Calculated properties

Within LAK + Landauer transport, boron as an impurity at the Σ = 11 (113) symmetrical tilt boundary about [1-10] in b.c.c. tungsten (interstitial solute, areal density 3.0 nm⁻²) (remark: the same calculation in r2SCAN missed its lab check on pure metals' clean boundaries; the functionals differ widely on the added resistance; may not be converged) is found to have an increase in resistance-area product over the clean boundary of 0.2 fΩ m², an areal resistance of 1.67 fΩ m², a mean electron reflection probability of 55.8 % and an area-normalised Landauer conductance, G/A of 0.3331 ×10¹⁵ S/m².
In in solid solution in Zr (P63/mmc, #194) was studied in optB86b-vdW on r2SCAN geometries (remark: the same calculation in r2SCAN missed its lab check on differences between solutes), where its equilibrium activation enthalpy of vacancy-assisted diffusion, with its most stable site as the zero of energy equals 2.88 eV.
Cl* on Si-terminated IrSi(011) (b < a < c) pre-covered with 12.7 F nm⁻² (supercell area of 1.57 nm²) was studied in rev-vdW-DF2 (remark: the surface itself rearranges; the layer rearranges into a lower form than its reference; an adsorbed state may be short-lived; the search may have missed a lower arrangement of the layer; may include a further rebuilding of the surface; the layer is metastable), where its Bader net charge Q_ads equals -0.52 e, its ΔΦ_ads equals -0.01 eV and its highest harmonic vibrational frequency of the adsorbate equals 269 cm^-1.
The Sc–H complex (Sc_Al–H_i) in wurtzite AlN (P63mc, #186) (charge 0, spin 1/2, about Cs symmetry, nucleus: H with 2 Al at 2.01 Å, 1 Sc at 2.03 Å and 3 N at 2.09 to 2.15 Å, part of the defect and with the most spin) was studied in DFT-HSE06 (remark: this charge is never the stable one), where its ¹H Fermi contact coupling equals 1089 MHz, its electron–nuclear dipolar coupling A_dip of ¹H (A∥ = A_iso + 2A_dip) equals 2.36 MHz, its N↑ − N↓ in the atom's Voronoi cell equals 0.526 electrons, its integrated s spin density inside the atomic PAW sphere equals 0.285 electrons and its net p-electron spin within the atom's projector augmented-wave sphere equals 0.002 electrons.
An Al atom (bonded to 3 C, and to O of the surface) of intact adsorbed AlEt3 on β-Si3N4(0001) with 6.0 OH and 6.0 NH per nm² (coverage 0.67 per nm²) was studied in PBEsol ΔSCF on r2SCAN+rVV10 geometries (remark: its lab check passed, but had no case like this; the surface is metastable, as it has a lower form; its calibration, in a metal, may not carry over), where its Al 2p3/2 binding energy (referenced to the vacuum level of the adsorbate-free surface, calibrated to one measured line) equals 77.43 eV.
cyclic C(O)CHCH2CHCHCHCHCH adsorbed on the Rh(100) surface was studied in rev-vdW-DF2, where its shortest O–Rh bond length between adsorbate and surface equals 2.13 Å, its shortest C–Rh bond length between adsorbate and surface equals 2.10 Å, its adsorbate O–C bond length equals 1.36 Å and its longest C-C bond length in the adsorbate equals 1.52 Å.
An O atom (bonded to 1 In and 2 Ga; to 2 In and 2 Ga without the defect; 3.41 Å from the defect) at interstitial H (charge -1; as a hydroxyl; nearest metals In at 2.5 Å, In at 2.5 Å, In at 2.5 Å, Ga at 2.9 Å and Ga at 3.1 Å) in amorphous indium gallium oxide with an atomic In:Ga ratio of 1:2 was studied in HSE06 on r2SCAN geometries (remark: such values missed their lab check; a learned potential made the glass; metals trap two of the electrons, and in HSE06 such forms are almost never as stable as charge +1; includes a lasting rearrangement of the glass), where its ¹⁷O C_Q equals 6.31 MHz.
Within r2SCAN+rVV10, the band of the symmetric N-C stretch of CH3 bonded to N (mixed with the torsion of OH bonded to Si; Si-O stretch of OH bonded to Si; the lower in wavenumber of 2 such; one mode per cell) at the reacting site after the step O-H* + SiMe2(NMe2)2 → O-SiMe(NMe2)2* + CH4 on alpha-cristobalite SiO2 (101) surface carrying 4.9 × 10¹⁴ single silanols/cm² (1.6 nm² surface cell) (remark: such values missed their lab check in r2SCAN+rVV10; the product may have lower forms) is found to have a harmonic frequency ω of 950 cm^-1.
Within DD-r2SCAN, the Ti–N complex (Ti_Hf–N_i) in baddeleyite-type HfO2 (net spin moment: 1 μB for charge +2, 0 μB for charge +1) (remark: a lower electronic state was found; the host also self-traps holes; such values missed their lab check) is found to have an Eem for hole capture at q = +1 (vertical, if radiative) of 0.48 eV and a vertical valence-band-to-defect transition energy, initial charge +2 of 4.75 eV.
Zr migration by the vacancy mechanism in Ti2N (P42/mnm) (on Ti's site, paired with a vacancy of Ti) was studied in optB86b-vdW on r2SCAN geometries (remark: not checked against measurements; activation energies built on it missed their lab check), where its diffusion barrier along [001] equals 2.30 eV, its upper bound on the 3D migration barrier equals 2.33 eV and its peak energy of the highest impurity–vacancy exchange step, measured from the most strongly bound impurity–vacancy pair equals 1.95 eV.
Re migration by the vacancy mechanism in Al3Sc (Pm-3m) (on Al's site, paired with a vacancy of Al) was studied in DFT-r2SCAN (remark: not checked against measurements; activation energies built on it missed their lab check), where its 3D migration barrier equals 2.55 eV and its peak energy of the highest impurity–vacancy exchange step, measured from the most strongly bound impurity–vacancy pair equals 2.55 eV.
Within DFT-r2SCAN, ZnTe (F-43m) (in shear on (111) along [-1-12], other stresses relaxed) is found to have a strain energy at 1.4% shear strain of 0.4 meV/atom, a strain energy at 3.5% shear strain of 2.3 meV/atom, a strain energy at 7% shear strain of 9.3 meV/atom, a strain energy at 10.5% shear strain of 21.4 meV/atom, a strain energy at 14% shear strain of 39.0 meV/atom and a strain energy at 17.5% shear strain of 62.1 meV/atom.
Within DFT (LDA), perovskite-phase BaTiO3 with Na occupying 1 of the Ba sites and Ta occupying 1 of the Ti sites in 8 formula units (single SQS, zero stress, space group Cm, pseudocubic a ≤ b ≤ c) (remark: the same calculation in r2SCAN+rVV10 missed its lab check; the cell is polar, so this may be a frozen ferroelectric's response) is found to have a soft-mode wavenumber along a of 157 cm^-1, a soft TO mode frequency for E ∥ b of 157 cm^-1, a soft-mode frequency (E ∥ c) of 200 cm^-1, a proportion of the ionic dielectric response along a arising from the soft phonon of 0.16, a soft-mode fraction of the ionic dielectric tensor component ε_ion,bb of 0.16 and a proportion of the ionic dielectric response along c arising from the soft phonon of 0.25.
Os in solid solution in TiC (Fm-3m, #225) (rich limits from the elemental reference phases or the onset of spontaneous vacancy formation, neglecting secondary compound phases) was studied in optB86b-vdW on r2SCAN geometries (remark: the same calculation in r2SCAN missed its lab check; this route is in doubt), where its Ti-rich equilibrium activation enthalpy of diffusion via V_Ti, with its most stable site as the zero of energy equals 10.82 eV, its equilibrium activation energy for diffusion by the C vacancy mechanism, relative to its most stable site (Ti-rich limit) equals 5.18 eV, its equilibrium activation energy for diffusion by the Ti vacancy mechanism, relative to its most stable site (C-rich limit) equals 9.96 eV and its C-rich equilibrium activation enthalpy of diffusion via V_C, with its most stable site as the zero of energy equals 7.76 eV.
A C atom (bonded to 2 H, N and C; C-N 1.45 Å, C-C 1.53 Å) of intact adsorbed Hf(NEtMe)4 on bare TiN(100) (coverage 0.56 per nm²) was studied in r2SCAN on r2SCAN+rVV10 geometries, where its ground-state q_Bader(C) equals 0.51 e.
The reaction Ga* + 3 F* + Ga(NMe2)3(g) → GaF2(NMe2)(g) + GaF(NMe2)2(g) at the added Ga atom (originally bonded to 6 F) on GaF3(01-12) with a single GaF3 unit added (2.01 nm² supercell) was studied in r2SCAN+rVV10 (remark: this method missed its lab check on which materials etch), where its overall ΔE per removed atom equals 2.50 eV.